DFT results

LiNbO3-type LiTaO$_3$, Y at the Li position (YLi), μ$_i$ = μ$_i$(pure element) for every species | HSE06 (remark: a hybrid suits this metal reservoir poorly; not checked against measurements) | formation energy (E$_F$ = E$_g$/2): -4.25 eV | equilibrium charge state for a mid-gap Fermi level: 2 e | formation energy in the +2 charge state with the Fermi level at the valence band maximum: -9.74 eV
monoclinic BiSbTe$_3$ (P2/m), Ta at the Bi position (TaBi), ordered alloy, chemical potentials referenced to the elemental phases | r2SCAN+rVV10 with HSE06 band edges (remark: an unsure finite-size correction; not checked against measurements) | formation energy (E$_F$ = E$_g$/2): 0.47 eV | equilibrium charge state for a mid-gap Fermi level: 2 e
wurtzite CdS (P6$_3$mc), B interstitial ($\mathrm{B_{i}}$), μ$_i$ = μ$_i$(pure element) for every species | HSE06 (remark: a lower state may be missing; not checked against measurements) | formation energy (E$_F$ = E$_g$/2): 2.29 eV | equilibrium charge state for a mid-gap Fermi level: 3 e | formation energy in the +3 charge state with the Fermi level at the valence band maximum: -1.05 eV | formation energy in the +1 charge state with the Fermi level at the valence band maximum: 1.92 eV | formation energy in the 0 charge state with the Fermi level at the valence band maximum: 4.04 eV
wurtzite BeO, B at the Be position (BBe), μ$_i$ = μ$_i$(pure element) for every species | rev-vdW-DF2 with HSE06 band edges (remark: not checked against measurements) | formation energy (E$_F$ = E$_g$/2): 2.42 eV | equilibrium charge state for a mid-gap Fermi level: 1 e